Zn2GaAl [C2/m], +2.4% biaxial strain in the (001) plane
functional: r2SCAN-L
remark: doubtful: the k-mesh, or the interpolation on it, may be too coarse
density of states within about 0.2 eV of the Fermi level: 0.310 states/eV per atom
mean Fermi velocity: 13.25 10⁵ m/s